Calculated properties

a-InGaZnO4 cooled at a rate of 270 × 10¹² K/s, O atom (bonded to 2 In and 2 Zn at 1.91 to 2.31 Å), pristine structure from quench run 7 by LAK on r2SCAN geometries (remark: such values missed their lab check; a learned potential made the glass) => quadrupole coupling C_Q of ¹⁷O -3.11 MHz